Simulation summary

With rev-vdW-DF2, we obtain for a lone iridium adatom on monolayer MoTe₂ (before reaction with the surface) (remark: the same calculation in r2SCAN+rVV10 missed its lab check) an adatom adsorption energy vs. free atom, sign chosen so that positive means bound of 3.66 eV.